Computed values

| Formula | Space group | System | Method | Bader charge of Os (on the site nearest the fault plane) [e] | Distance from Os to its nearest atom (on the site nearest the fault plane) [Å] | Bader charge of Os (far from the fault) [e] | Distance from Os to its nearest atom (far from the fault) [Å] | Relaxation volume (far from the fault) [Å³] |
|---|---|---|---|---|---|---|---|---|
| silver | Fm-3m | Os replacing Ag at the peak of the γ-surface path for a 1/6[11-2] displacement on (111) | r2SCAN meta-GGA | -0.20 | 2.796 | -0.21 | 2.86 | -4.3 |